Computed values

We ran rVV10 on LaAsS (Pnma) and found that its calculated electronic gap between occupied and empty levels is 0.087 eV. When a neutral tellurium vacancy defect (site 1 of 3) in SnGeSeTe (P3m1) (supercell size: 48 atoms) is calculated with HISS, the calculated electronic gap between occupied and empty levels is 0.172 eV.